Simulation summary

Q: What does DFT (r2SCAN) give for Ba4AsI5 (space group C2/m)?
A: The formation energy from the elements is -2.1 eV per atom.

Task: estimate the DFT (PBEsol) result for GaInNa2Se4 (space group I-4).
Answer: reciprocal of the direction-averaged inverse hole effective mass 0.468 mₑ, Voigt–Reuss–Hill shear modulus 7.78 GPa, modulus of elasticity (Hill average) 21.24 GPa, c11 54.97 GPa and c12 24.49 GPa

Q: What does DFT (PBEsol) give for IrCsSe2 (space group R-3m) (remark: doubtful)?
A: The static dielectric constant κ is 14.

Q: What does DFT (r2SCAN) give for La2Mg3Ca (space group P4/mmm)?
A: The average DOS within approximately ±0.2 eV of the Fermi level is 0.844 states/eV per atom, the Drude plasma energy ħω_p averaged over directions is 2.683 eV, the bare in-plane plasma frequency ω_p,ab is 2.648 eV, the ħω_p,c is 2.749 eV, the product of resistivity and electron mean free path, averaged over directions is 25.98 10⁻¹⁶ Ω m² and the in-plane ρ_0 × λ (⊥ c) is 25.92 10⁻¹⁶ Ω m².

Q: What does r²SCAN-L give for Cu3Mg2Sb (space group R-3m)?
A: The formation energy from the elements is 0.0 eV per atom.

Q: What does B3PW91 give for BaTiF6 (space group R-3m) (+1.2% uniaxial strain along [11-20])?
A: The calculated direct band gap is 6.972 eV.

Task: estimate the HISS result for CuV2Si (space group P4/mmm) (constrained to the V2CuAl lattice).
Answer: average DOS within approximately ±0.2 eV of the Fermi level 0.246 states/eV per atom

Task: estimate the PET-OMat-S (machine-learned potential) result for NiCu2Zn (space group Fm-3m).
Answer: formation energy from the elements -0.1 eV per atom

Q: What does WC give for Pd5Mn (space group Cmmm)?
A: The average DOS within approximately ±0.2 eV of the Fermi level is 1.156 states/eV per atom, the spin polarisation in the vicinity of the Fermi level is 9.10 % and the largest single-site spin moment (m_max) is 3.934 μB.

Q: What does PET-OMat-S (machine-learned potential) give for TiNiCoAl (space group F-43m)?
A: The lowest Γ-point phonon frequency excluding acoustic modes (imaginary reported as negative) is 156.2 cm-1.

Q: What does DFT (LDA) give for YTeCl (space group P4/nmm)?
A: The average electron effective mass is 0.40 mₑ.

Task: estimate the DFT (PBEsol) result for PdMoTiZr (space group F-43m).
Answer: atomic volume 16 Å³ per atom

Task: estimate the evGW0@r²SCAN result for Cs2TlGaCl6 (space group Fm-3m).
Answer: calculated direct band gap 5.659 eV

Task: estimate the mBEEF result for Pb2TiBaO6 (space group P4mm).
Answer: reciprocal of the direction-averaged inverse hole effective mass 1.709 mₑ

Task: estimate the DFT (PBEsol) result for ZnLiBa4 (space group P4/mmm).
Answer: lowest Γ-point phonon frequency excluding acoustic modes (imaginary reported as negative) 29.62 cm-1, phonon-limited basal-plane resistivity at 300 K 58.67 μΩ cm, phonon-limited electrical resistivity ρ_c at 300 K 183.5 μΩ cm, λ_e-ph 0.481 and electronic mean free path at T = 300 K 3.697 nm

Q: What does PET-OMAD-S (machine-learned potential) give for MoVSi2 (space group P2/m)?
A: The atomic volume is 13 Å³ per atom.